First-principles data

Ag8Sn3VTe4S8 [Fmm2]; r2SCAN+rVV10; modulus of elasticity in shear: 11 GPa; modulus of elasticity: 30 GPa
beta-Si3N4 [P63/m]; r²SCAN; modulus of elasticity in shear: 131 GPa; modulus of elasticity: 336 GPa [experimental value: shear modulus 123 GPa (β), Young's modulus 310 GPa (ceramic, hot-pressed, Si3N4 > 95%)]
barium magnesium fluoride (BaMg$_{2}$F$_{6}$) [P4/mmm]; r²SCAN; modulus of elasticity in shear: 29 GPa; modulus of elasticity: 77 GPa
Hf-Ni compound HfNi$_{3}$ [R$\bar{3}$m]; r2SCAN+rVV10; modulus of elasticity in shear: 95 GPa; modulus of elasticity: 248 GPa
MgZn4Se5 [P3m1]; r2SCAN+rVV10; modulus of elasticity in shear: 25 GPa; modulus of elasticity: 67 GPa
Nb-Tc compound Nb$_{3}$Tc [Fm$\bar{3}$m]; r²SCAN; modulus of elasticity in shear: 65 GPa; modulus of elasticity: 176 GPa
Ba8MgNi7F32 [P1]; r2SCAN+U; modulus of elasticity in shear: 31 GPa; modulus of elasticity: 80 GPa
vanadium telluride (VTe$_{4}$) [P4/mcc]; r2SCAN+rVV10; modulus of elasticity in shear: 21 GPa; modulus of elasticity: 54 GPa
MnIr4 [I4/m]; r²SCAN; modulus of elasticity in shear: 181 GPa; modulus of elasticity: 451 GPa
europium triiodide [Cmcm]; r2SCAN+rVV10; modulus of elasticity in shear: 9 GPa; modulus of elasticity: 24 GPa
Ta4Nb2C5 [C2/m]; LDA; modulus of elasticity in shear: 190 GPa; modulus of elasticity: 467 GPa
calcium orthoplumbate [Pbam]; r²SCAN; modulus of elasticity in shear: 59 GPa; modulus of elasticity: 152 GPa
PbMg24Ni7O32 [Pm-3m]; r2SCAN+U; modulus of elasticity in shear: 118 GPa; modulus of elasticity: 288 GPa
erbium cobalt aluminum germanide (Er$_{2}$CoAl$_{4}$Ge$_{2}$) [I4/mmm]; r²SCAN; modulus of elasticity in shear: 74 GPa; modulus of elasticity: 178 GPa
NiAs-type zirconium monotelluride [P6$_{3}$/mmc]; r2SCAN+rVV10; modulus of elasticity in shear: 60 GPa; modulus of elasticity: 150 GPa
Y4N3 [C2/m]; r²SCAN; modulus of elasticity in shear: 87 GPa; modulus of elasticity: 211 GPa
SrBi$_{3}$Fe$_{3}$TiO$_{12}$ [P1]; r2SCAN+U; modulus of elasticity in shear: 53 GPa; modulus of elasticity: 139 GPa
zirconium niobium nitride (ZrNb$_{2}$N) [P4/nmm]; r²SCAN; modulus of elasticity in shear: 68 GPa; modulus of elasticity: 182 GPa
Nb3SiN [Cmcm]; r²SCAN; modulus of elasticity in shear: 124 GPa; modulus of elasticity: 317 GPa
zincospiroffite (Zn$_{2}$Te$_{3}$O$_{8}$); r²SCAN; modulus of elasticity in shear: 21 GPa; modulus of elasticity: 54 GPa
NiIn$_{36}$Te$_{17}$Se$_{18}$ [P3m1]; r2SCAN+rVV10; modulus of elasticity in shear: 14 GPa; modulus of elasticity: 35 GPa
lithium tungsten oxide (Li$_{7}$W$_{5}$O$_{16}$) [P$\bar{1}$]; r2SCAN+U; modulus of elasticity in shear: 40 GPa; modulus of elasticity: 103 GPa
AgIn$_{2}$SbTe$_{2}$ [Cm]; r2SCAN+rVV10; modulus of elasticity in shear: 16 GPa; modulus of elasticity: 42 GPa
Zn16O15Se [Cm]; r²SCAN; modulus of elasticity in shear: 41 GPa; modulus of elasticity: 112 GPa
Sc$_{4}$Te$_{3}$S$_{2}$ [C2/m]; r²SCAN; modulus of elasticity in shear: 34 GPa; modulus of elasticity: 84 GPa
Co-Ni compound Co$_{4}$Ni [I4/m]; r²SCAN; modulus of elasticity in shear: 86 GPa; modulus of elasticity: 228 GPa
CaEuN2 [C2/m]; r2SCAN+rVV10; modulus of elasticity in shear: 48 GPa; modulus of elasticity: 118 GPa
Hf-Zn compound HfZn$_{3}$ [Cmcm]; r²SCAN; modulus of elasticity in shear: 41 GPa; modulus of elasticity: 111 GPa
Sr2Sc2O5 [Ima2]; r2SCAN+rVV10; modulus of elasticity in shear: 59 GPa; modulus of elasticity: 152 GPa
Hf2V3Co [R-3m]; r²SCAN; modulus of elasticity in shear: 69 GPa; modulus of elasticity: 182 GPa
calcium gallium nitride (Ca$_{5}$Ga$_{2}$N$_{4}$) [Cmce]; r²SCAN; modulus of elasticity in shear: 52 GPa; modulus of elasticity: 126 GPa
ordered Ba$_{0.5}$Sr$_{0.5}$O [R$\bar{3}$m]; r²SCAN; modulus of elasticity in shear: 46 GPa; modulus of elasticity: 117 GPa